| compound | space group | system | method | remark | result | experimental value |
|---|---|---|---|---|---|---|
| GeNi | P2_13 | - | PBEsol | - | Poisson's ratio (Hill average) 0.384; longitudinal speed of sound in a polycrystal 4.917 km/s; transverse speed of sound in a polycrystal 2.134 km/s; elastic Debye temperature 308.0 K | - |
| AlC2SnTi6 | Fm-3m | - | SOGGA | - | volume 14.4 Å³ per atom | - |
| CdGeO3 perovskite | Pnma | - | DSH | - | calculated band gap 3.62 eV | - |
| Sc4SnTe3 | Pm-3m | at the lattice parameters of Sc4GeTe3 | PBEsol | - | calculated band gap 0.00 eV | - |
| AlGeLiO6Si | P2 | - | TASK | - | hole mass (harmonic mean over directions) 2.556 m_e | - |
| Ge4NbRu5 | P4/mmm | - | LAK | - | volume 14.6 Å³ per atom | - |
| GeSnV | P3_112 | - | r2SCAN | - | density of states within about 0.2 eV of the Fermi level 0.512 states/eV per atom; spin polarisation near the Fermi level 21.95 %; largest spin moment on one atom 0.844 μB | - |
| Pt2PdNi4 | R3m | spins ferromagnetic | PBEsol | - | net magnetic moment 0.51 μB per atom | - |
| Al2CdMn | I4/mmm | - | HSE12s | not the ground state | net magnetic moment 1.04 μB per atom | - |
| AsCCl | I4mm | - | rVV10 | - | formation energy 0.80 eV per atom | - |
| SrMn2N3 | Cmcm | -2.25% biaxial strain in the (010) plane | PBEsol+DMFT | - | largest lasting moment of a d shell in the paramagnet 0.612 μB; largest instantaneous moment of a d shell 1.985 μB; mass enhancement of the quasiparticles 1.646 | - |
| N4NbTa3 | Imm2 | (010) in-plane biaxial strain of +1% | rSCAN | - | density of states within about 0.2 eV of the Fermi level 0.035 states/eV per atom | - |
| Sc2In3YSb6 | P3m1 | - | WC | - | density of states within about 0.4 eV of the Fermi level 0.493 states/eV per atom | - |
| AlGaS2Te | Pmm2 | - | r2SCAN+rVV10 | doubtful | mean electron effective mass 0.52 electron masses | - |
| HfNi4Si4Ti2Zr | Cm | [100] axis strained uniaxially by +0.8% | PET-OMAD-S (machine-learned potential) | doubtful: it relaxed to a cell whose proportions differ from the given one's by over 8% | volume 14.3 Å³ per atom | - |
| PbCrF6 | Fm-3m | - | SCAN+rVV10 | - | density of states within about 0.2 eV of the Fermi level 1.004 states/eV per atom; spin polarisation near the Fermi level 100 %; largest spin moment on one atom 1.990 μB | - |
| Bi2KO6Sc | R3 | R3 site ordering, fraction of unlike pairs = 50% | PBEsol | - | energy relative to the R3 order with 100% unlike pairs -2.920 meV/atom | - |
| C4N4NbTa6W | Fmm2 | [010] axis strained uniaxially by +2% | HSE12 | - | calculated band gap 0.00 eV | - |
| scheelite-type CaMoO4 | - | (001) in-plane biaxial strain of +1% | PBEsol | - | lowest optical phonon at the zone centre (negative if imaginary) 107.7 cm⁻¹; mean electronic relative permittivity 4.048; long-wavelength refractive index (mean over directions) 2.012; birefringence (extraordinary less ordinary index) 0.010 | unstrained CaMoO4 (powellite, I41/a): size of the birefringence 0.011 (at 589 nm); unstrained CaMoO4 (powellite, tetragonal, I41/a): refractive index 1.974 (at 589 nm) |
| O8V2Zn3 | R-3m | (0001) in-plane biaxial strain of +2% | r2SCAN | - | volume 11.3 Å³ per atom | - |
| HfPt2S10Ta2 | C2/m | +4.5% (001) biaxial strain, out-of-plane dimension fixed | rev-vdW-DF2 | - | density of states within about 0.4 eV of the Fermi level 0.335 states/eV per atom; energy relative to the unstrained cell 25.86 meV/atom; mean in-plane stress, positive in tension 4.296 GPa | - |
| CrN2Ta2W | P2_1/m | - | r2SCAN | - | density 14.69 g/cm³; mean distance to the nearest neighbour 2.148 Å; lattice constant a 6.083 Å; lattice constant b 3.047 Å; lattice constant c 7.630 Å; β of the conventional cell 90.32 ° | - |
| BaFe2Ga5 | Immm | - | r2SCAN | - | density of states within about 0.2 eV of the Fermi level 0.504 states/eV per atom; spin polarisation near the Fermi level -41.81 %; shear modulus (Hill average) 34.12 GPa; Young's modulus (Hill average) 85.69 GPa; largest spin moment on one atom 2.391 μB; Poisson's ratio (Hill average) 0.256 | - |
| MnPt7 | I4/mmm | [110] axis strained uniaxially by +1% | r2SCAN | - | net magnetic moment 0.67 μB per atom | - |
| C4H24Cl2N8NiO8Se4 | P-1 | - | rVV10 | - | bulk modulus 20 GPa | - |
| Y3NbO7 | Cmcm | +2.4% biaxial strain in the (001) plane | HSE06 | doubtful | mean electron effective mass 1.27 electron masses | - |
| Cu7Pd2 | P-31m | at the lattice parameters of Ni7Pd2 | PBEsol | - | density of states within about 0.2 eV of the Fermi level 0.352 states/eV per atom | - |
| Mo2RhNi | P4/mmm | - | r2SCAN | - | formation energy -0.04 eV per atom | - |
| CH2ClI | Pna2_1 | (001) in-plane biaxial strain of +1% | LDA | - | hole mass (harmonic mean over directions) 2.991 m_e | - |
| chalcopyrite AgAlSe2 | - | - | r2SCAN0 | - | onset of strong absorption (10 per μm) 4.521 eV; reflectance at 589 nm 16.39 %; refractive index at 589 nm 2.361; extinction coefficient at 589 nm 0.000; refractive index at 193 nm 2.687; extinction coefficient at 193 nm 1.319 | refractive index 2.47 (chalcopyrite) |
| TaNbNiAl | F-43m | on the lattice of TaMoNiAl | HSE06 | - | density of states within about 0.2 eV of the Fermi level 1.076 states/eV per atom; largest spin moment on one atom 0.006 μB | - |
| CoFe4Ni3 | P4mm | (100) in-plane biaxial strain of +2% | PBEsol | - | calculated band gap 0.00 eV | - |